| formula | space group | case | functional | result | expt. |
|---|---|---|---|---|---|
| ordered LaAl0.5Ga0.5O3 | R-3 | - | r2SCAN | total (electronic + ionic) dielectric constant 27.6 | - |
| ZrSiO4 | I4_1/a | lattice fixed to that of ZrGeO4 | AM05 | theoretical band gap Eg 3.88 eV | unstrained ZrSiO4 (phase not stated): band gap = 6.5 eV |
| ScRbGeCl6 | P312 | - | r²SCAN+D3(BJ) | ΔEf -1.95 eV/atom | - |
| ordered Cs0.5Rb0.5Br | P-6m2 | m/n superlattice, m = 1, n = 1 | PBEsol | highest Γ-point phonon frequency of the simulation cell 94.60 cm⁻¹ | - |
| BaSrBiVO6 | R3 | - | PBEsol | lowest zone-center optical phonon frequency (negative if imaginary) 99.61 cm⁻¹; average electronic part of the relative permittivity 6.624; static refractive index n(0) averaged over directions 2.574 | - |
| In4NPAs2 | R3m | -1% strain applied along the [1-100] axis | HSE06 | average volume per atom 24.2 Å³ per atom | - |
| Al2In2N3As | Pm | - | r2SCAN | average volume per atom 15.4 Å³ per atom | - |
| ordered MgGe2S1.5Se1.5 | Cm | - | HSE06 | ρ_calc 4.408 g/cm^3; average nearest-neighbour interatomic distance 2.554 Å; unit-cell parameter a 20.04 Å; b-axis lattice constant 3.864 Å; lattice parameter c 6.959 Å; interaxial angle β in the conventional cell 110.0 degrees | - |
| GaB2N2P | P3m1 | - | rVV10 | average volume per atom 11.1 Å³ per atom | - |
| ordered AgZn0.5Cd0.5 | I-4m2 | - | MACE-MPA-0 (machine-learned potential) | lowest zone-center optical phonon frequency (negative if imaginary) 68.23 cm⁻¹ | - |
| TlLiO | R-3m | - | vdW-DF3-opt1 | bulk modulus 36 GPa | - |
| Ag5Se | P-62m | - | vdW-DF2 | average volume per atom 21.0 Å³ per atom | - |